With r2SCAN meta-GGA, we obtain for a neutral vacancy on the Cu sublattice (VCu) in Cu4TiS4 (I-42m) (4e site (0, 0, 0.26), under Cu-rich conditions) a defect formation energy of 0.68 eV.

Calculations on a neutral vacancy on the Mg sublattice (VMg) in Mg3MoO6 (R3) (Wyckoff position 3a at (0, 0, 0), Mg-rich limit) with r2SCAN meta-GGA yield a defect formation energy of 8.19 eV.